Computed values

We ran mTASK on Li3CeBi2 [P-3m1] and found that its magnetic moment is 0.17 μB per atom.
When Sc3Co2Zn [P4/mmm] is calculated with N12, the magnetic moment is 0.04 μB per atom.
When Ti2CuPd5 [I4/mmm] (-1.2% biaxial strain in the (001) plane) is calculated with HSEsol, the magnetic moment is 0.16 μB per atom.
When vanadous chloride [C2/m] (+4.5% shear strain between [010] and [001]) is calculated with HSE06+D3(BJ), the magnetic moment is 0.00 μB per atom.
We ran r²SCAN on Ta2VMnCo2 [C2/m] (remark: doubtful) and found that its magnetic moment is 0.53 μB per atom.
When Ba2Fe2OS2F2 [I4/mmm] is calculated with HSE, the magnetic moment is 0.89 μB per atom.
We ran HSE on La2Mn2O3S2 [I4/mmm] (remark: not the ground state) and found that its magnetic moment is 1.11 μB per atom.
When BaMnSnSb [Cmcm] is calculated with HISS, the magnetic moment is 1.16 μB per atom.
When BaMn2Sn2 [I4/mmm] is calculated with HISS, the magnetic moment is 0.00 μB per atom.
We ran AM05 on Nb2CoIr3 [R-3m] and found that its magnetic moment is 0.08 μB per atom.
When LaCo2SbAs [Fmm2] is calculated with HSE, the magnetic moment is 0.76 μB per atom.
When MgNiO2 [I41/amd] is calculated with r²SCAN+SOC (remark: not the ground state), the magnetic moment is 0.50 μB per atom.
We ran HSE on Mn2FePd [Pmm2] (at 4 GPa) and found that its magnetic moment is 2.98 μB per atom.
When VSnS2Se2 [P-3m1] is calculated with PBEsol+SOC, the magnetic moment is 0.17 μB per atom.
When PbCrF6 [R-3m] is calculated with DFT-LDA, the magnetic moment is 0.25 μB per atom.
We ran HISS on MnPbF6 [P-1] (on the lattice of MnSnF6) and found that its magnetic moment is 0.00 μB per atom.
When RhNiCu [P4mm] is calculated with r²SCAN, the magnetic moment is 0.53 μB per atom.
We ran r²SCAN on Co2GaGe [Fm-3m] (+4.5% biaxial strain in the (001) plane, other dimensions held) and found that its magnetic moment is 0.39 μB per atom.
When MnAl4 [Im-3m] (on the lattice of MnGa4) is calculated with DFT-LDA, the magnetic moment is 0.00 μB per atom.
Measurements on unstrained Fe3Pt (Cu3Au type, Pm-3m) find a saturation moment per atom of 2.24 μB (0 K, ordered state). We ran TM on L12 Fe3Pt (+2.4% biaxial strain in the (110) plane) and found that its magnetic moment is 2.19 μB per atom.
When MnAu2Ga [Fm-3m] (-1.2% uniaxial strain along [110]) is calculated with BLYP, the magnetic moment is 0.99 μB per atom.
When NbCoGa2 [P4/mmm] is calculated with HISS, the magnetic moment is 0.29 μB per atom.
When La2MnFeO6 [R-3] is calculated with r²SCAN+rVV10, the magnetic moment is 0.70 μB per atom.
When L12 Ni3In is calculated with HISS, the magnetic moment is 0.33 μB per atom.